DFT (r2SCAN) predicts that Al1 O4 Zn3 [No. 121] has a density of 5.05 g/cm3, a signed distance to the hull of all other phases (positive above) of 198 meV per atom, an E_coh of 4.29 eV atom⁻¹ and a density of states at the Fermi energy of 0.10 per eV per atom.

phonons at Γ and the response to a field (r2SCAN+U) predicts that Cu2Cd3(PO4)4 [P1] has an ε_static as supplied to AMSET of 8.5 and an effective polar-mode energy Epo of 37 meV.